| compound | system | theory | remark | result |
|---|---|---|---|---|
| a single Mo adatom on Co(0001) with Al in a quarter of its top layer | - | RPBE | not checked against measurements; the added element's arrangement is assumed | adatom–substrate atom exchange barrier 1.408 eV |
| Ag substituting for one Pt atom at a depth of 1.0 Å in Si-terminated PtSi(011) | c > a > b cell setting, Ag does not stay on the site when relaxed | r²SCAN+rVV10 on rescaled rev-vdW-DF2 geometries | the same calculation in rev-vdW-DF2 missed its lab check on pure metals | reaction energy ΔE for host + Ag(s) → Ag-substituted host + Pt(s) 1.93 eV; energy of segregation from the corresponding site 4.0 Å deep to this site (negative if favorable) -0.41 eV |
| Ta(NH3)I adsorbate on an ε-TaN(10-11) slab with N termination | - | rev-vdW-DF2 | - | total net Bader charge summed over the adsorbate atoms 0.74 e; work function change upon adsorption at one adsorbate per 1.12 nm² -0.95 eV; highest harmonic vibrational frequency of the adsorbate 3429 cm-1 |
| α-cristobalite SiO2(101) with 4.9 single silanols per nm² | Al atom (bonded to 3 C, and to O of the surface) of intact adsorbed Al(iBu)3, coverage 0.61 per nm² | PBEsol ΔSCF on r²SCAN+rVV10 geometries | its lab check passed, but had no case like this; its calibration, in a metal, may not carry over | Al 2p3/2 XPS binding energy referred to the vacuum level of the surface before adsorption and calibrated to a single measured peak 77.57 eV |